Computed values

| Compound | System | Method | Remark | Result |
|---|---|---|---|---|
| columnar-ordered Sc-substituted wurtzite GaN (Sc on 25% of cation sites, filled columns parallel to the c axis) | Ga₃₆Sc₁₂N₄₈ cell at its equilibrium lattice parameters | r2SCAN+rVV10 | - | unit-cell dimension a 3.267 Å; c lattice parameter 5.191 Å |
| In-Zn-O in the amorphous phase (In:Zn at. ratio 2:1) | In atom (neighbours O at 2.07, 2.11, 2.13, 2.21, 2.24 and 2.35 Å; nearest metal Zn at 3.06 Å; 2.6 Å from the defect) at interstitial H (charge +1; as a hydroxyl; nearest metals Zn at 2.3 Å, In at 2.6 Å, In at 2.6 Å, Zn at 2.6 Å and In at 2.9 Å) | DFT-r2SCAN | not checked against measurements; a learned potential made the glass; without the cell's charged background, about 0.2 eV higher per unit of positive charge; with the core hole its sign may differ | In 1s XPS binding energy shift (initial-state approximation) referenced to the mean of all In sites in the defect-free film -0.30 eV; In 1s binding energy shift in the initial-state approximation, relative to the same atom without the defect -0.19 eV |